Simulation summary

Compound	Space group	Method	Remark	Enthalpy of mixing ΔH<sub>mix</sub> from the P4/mmm end members BaPd<sub>2</sub>As<sub>2</sub> and CaPd<sub>2</sub>As<sub>2</sub> [meV per atom]
BaCaPd<sub>4</sub>As<sub>4</sub>	I4/mmm	LAK	doubtful: it includes the strain energy of another functional's geometry	30.25